Computed values

trigonal BaCu2GeS4 in P3_121, trigonal by DFT (r2SCAN) (remark: without LO-TO splitting) -> highest-frequency Γ mode without LO–TO splitting 389 cm⁻¹
tetragonal AgHg2GaTe4 in I-42m, tetragonal, biaxial ε_∥ = +2.4%, (001) plane by PBEsol+D3 -> V/N 31 Å^3/atom